DFT results

| crystal | symmetry | functional | remark | result |
|---|---|---|---|---|
| K2Pu2SnS6 | C2/m | r2SCAN+rVV10 | - | mean net atomic charge of K from Bader analysis 0.82 e; mean net atomic charge of Pu from Bader analysis 1.83 e; mean net atomic charge of Sn from Bader analysis 1.67 e; mean net atomic charge of S from Bader analysis -1.16 e |
| Ca2Pt3Sn | R-3m | DFT-r2SCAN | - | ε″ (interband, 0.5 eV) 80; ε″ (interband, 0.75 eV) 56; ε″ (interband, 1 eV) 34; ε″ (interband, 1.25 eV) 22; ε″ (interband, 1.5 eV) 21; ε″ (interband, 2 eV) 14 |
| NiCo2Te4 | C2/m | DFT-r2SCAN | - | magnetic moment 0.00 μB per atom |
| Ba2Ir5B4 | Fmmm | DFT-r2SCAN | - | atomic volume 15.2 A^3/atom |
| SrGd2O4 | Fd-3m | DFT-r2SCAN | - | magnetic moment 0.00 μB per atom |
| MnGe2Te2F2 | P-4m2 | DFT-r2SCAN | - | Néel temperature 150 K; mean-field ordering temperature 325 K; paramagnetic Curie temperature θp -418 K; spin-wave bandwidth 34 meV; largest spin-wave velocity 15 km s⁻¹; minimum spin-wave velocity 3.7 km s⁻¹ |
| Mg13Al16 | I-43m | DFT-r2SCAN | - | average atomic basin volume of magnesium from Bader analysis 7.6 Å^3; average atomic basin volume of aluminum from Bader analysis 28.6 Å^3 |
| La5As2O10Cl | C2/m | DFT-r2SCAN | - | average atomic basin volume of lanthanum from Bader analysis 19.1 Å^3; average atomic basin volume of arsenic from Bader analysis 15.3 Å^3; average atomic basin volume of oxygen from Bader analysis 14.7 Å^3; average atomic basin volume of chlorine from Bader analysis 29.8 Å^3 |
| Mg30NiFeO32 | P4/mmm | r2SCAN+U | - | magnetization 0.039 T |
| ErFe4Ge2 | Pnnm | DFT-r2SCAN | - | minimum Fe–Fe interatomic distance 2.39 Å; NN Fe–Ge separation 2.42 Å; NN Er–Ge separation 2.95 Å |
| Ge3TeSe2 | Cmc21 | r2SCAN + SOC | - | valence-band spin-splitting energy 7 meV; spin-splitting energy ΔE (CB) 0.00 meV |
| CaZrFe4Si4 | P4/mmm | DFT-r2SCAN | metallic, and in good metals electrons carry most of the heat | K/G 2.03; compressional wave velocity 6.31 km s⁻¹; vt 3.44 km s⁻¹; Debye sound velocity vD 3.84 km s⁻¹; Debye temp. 463 K; minimum phonon thermal conductivity 1.2 W/m·K |